r2SCAN run on Al1 Ge1 Zr4 [#124] finished: ε′(633 nm) = 2.9, ε2 at 633 nm = 18